| Crystal | Symmetry | Method | Volume [Å³/atom] |
|---|---|---|---|
| Na2CrHf2S6 | C2/m | DFT-r2SCAN | 21.4 |
| monoclinic AmMo(PO4)2 | C2/m | r2SCAN+U | 12.9 |